cobalt disilicide (CoSi₂) (space group Fm3̄m), Mg diffusion via vacancies, at a Si lattice site with a paired Si vacancy, rich limits bounded by the pure elements or by spontaneously forming vacancies, no competing compounds included by PBEsol on r2SCAN geometries (remark: the same calculation in r2SCAN missed its lab check; an upper bound; diffusion in real samples may be far faster) -> Q with thermal equilibrium vacancies (Co-rich limit) 3.17 eV, Q with thermal equilibrium vacancies (Si-rich limit) 4.04 eV
zirconium(IV) carbide (ZrC) (space group Fm3̄m), Ru diffusion via vacancies, at a Zr lattice site with a paired Zr vacancy, rich limits bounded by the pure elements or by spontaneously forming vacancies, no competing compounds included by PBEsol on r2SCAN geometries (remark: the same calculation in r2SCAN missed its lab check; a lower resting form isn't counted; a lower path may be missing; diffusion in real samples may be far faster) -> Q with thermal equilibrium vacancies (Zr-rich limit) 10.10 eV, Q with thermal equilibrium vacancies (C-rich limit) 9.13 eV
CuAl2 (space group I4/mcm), Na migration by the vacancy mechanism, on Al's site, paired with a vacancy of Al, rich limits set by the pure elements or spontaneous vacancies, ignoring other compounds by RPBE on r2SCAN geometries (remark: the same calculation in r2SCAN missed its lab check; an upper bound; diffusion in real samples may be far faster) -> Q with thermal equilibrium vacancies (Cu-rich limit) 1.45 eV, Q with thermal equilibrium vacancies (Al-rich limit) 1.68 eV
ZrB2 (space group P6/mmm), Mo migration by the vacancy mechanism, on Zr's site, paired with a vacancy of Zr, rich limits set by the pure elements or spontaneous vacancies, ignoring other compounds by RPBE on r2SCAN geometries (remark: the same calculation in r2SCAN missed its lab check; may not be converged with the cell's size; diffusion in real samples may be far faster) -> Q with thermal equilibrium vacancies (Zr-rich limit) 10.65 eV, Q with thermal equilibrium vacancies (B-rich limit) 7.66 eV
Mo2C (space group Pbcn), Ru migration by the vacancy mechanism, on Mo's site, paired with a vacancy of Mo, axes a < c < b, rich limits set by the pure elements or spontaneous vacancies, ignoring other compounds by PBEsol on r2SCAN geometries (remark: the same calculation in r2SCAN missed its lab check; a lower path may be missing; diffusion in real samples may be far faster) -> Q with thermal equilibrium vacancies (Mo-rich limit) 5.41 eV, Q with thermal equilibrium vacancies (C-rich limit) 5.10 eV
Cu (space group Fm-3m), Co migration by the vacancy mechanism, on Cu's site, paired with a vacancy of Cu by RPBE on r2SCAN geometries (remark: the same calculation in r2SCAN missed its lab check on differences between solutes) -> diffusion activation energy at the equilibrium vacancy concentration 1.75 eV, Q at fixed vacancy concentration 0.79 eV
WSi2 (space group I4/mmm), Na migration by the vacancy mechanism, on Si's site, paired with a vacancy of Si, rich limits set by the pure elements or spontaneous vacancies, ignoring other compounds by r2SCAN (remark: this method missed its lab check; may not be converged with the cell's size; diffusion in real samples may be far faster) -> Q with thermal equilibrium vacancies (W-rich limit) 2.71 eV, Q with thermal equilibrium vacancies (Si-rich limit) 3.17 eV
titanium(III) nitride (TiN) (space group Fm3̄m), Cu diffusion via vacancies, at a N lattice site with a paired N vacancy, rich limits bounded by the pure elements or by spontaneously forming vacancies, no competing compounds included by PBEsol on r2SCAN geometries (remark: the same calculation in r2SCAN missed its lab check; diffusion in real samples may be far faster) -> Q with thermal equilibrium vacancies (Ti-rich limit) 2.79 eV, Q with thermal equilibrium vacancies (N-rich limit) 5.33 eV
Ti₂CN (space group I4₁/amd), Si diffusion via vacancies, ordered alloy, substitutional on the Ti site, paired with a Ti vacancy by RPBE on r2SCAN geometries (remark: the same calculation in r2SCAN missed its lab check; diffusion in real samples may be far faster) -> Q with thermal equilibrium vacancies (relative to bulk Ti) 8.56 eV
moly disilicide (MoSi₂) (space group I4/mmm), W diffusion via vacancies, at a Mo lattice site with a paired Mo vacancy, rich limits bounded by the pure elements or by spontaneously forming vacancies, no competing compounds included by r2SCAN (remark: this method missed its lab check; may not be converged with the cell's size; a structure wasn't relaxed in its final electronic state; diffusion in real samples may be far faster) -> Q with thermal equilibrium vacancies (Mo-rich limit) 10.76 eV, Q with thermal equilibrium vacancies (Si-rich limit) 9.35 eV
tungsten hemicarbide (W₂C) (space group P3̄1m), Mo diffusion via vacancies, at a W lattice site with a paired W vacancy, rich limits bounded by the pure elements or by spontaneously forming vacancies, no competing compounds included by RPBE on r2SCAN geometries (remark: the same calculation in r2SCAN missed its lab check; diffusion in real samples may be far faster) -> Q with thermal equilibrium vacancies (W-rich limit) 4.09 eV, Q with thermal equilibrium vacancies (C-rich limit) 4.04 eV
nickel monosilicide (NiSi) (space group Pnma), Al diffusion via vacancies, Si sublattice, paired with V_Si, lattice parameters b < a < c, rich limits at the elemental references or the onset of spontaneous vacancy formation, other compounds not considered by r2SCAN (remark: this method missed its lab check; an upper bound; diffusion in real samples may be far faster) -> Q with thermal equilibrium vacancies (Ni-rich limit) 2.19 eV, Q with thermal equilibrium vacancies (Si-rich limit) 3.14 eV